1. TiTaRh₂ (space group P4/mmm): r²SCAN N(EF) 0.40 per eV per atom
2. Mg₃Pd₄Si (space group I4/mmm): r²SCAN N(EF) 0.39 per eV per atom
3. V₃W₃Si₂ (space group R32): r²SCAN N(EF) 0.37 per eV per atom
4. Hf4Pd (space group I4/mmm): r²SCAN N(EF) 0.90 per eV per atom
5. LaAu2Sn (space group Fm-3m): r²SCAN N(EF) 0.38 per eV per atom
6. Cu₈Ge₂As (space group Immm): r²SCAN N(EF) 0.25 per eV per atom
7. Sc₄FeGe₈ (space group Pmm2): r²SCAN N(EF) 0.35 per eV per atom
8. Pd₂Zn (space group P-3m1): r²SCAN N(EF) 0.25 per eV per atom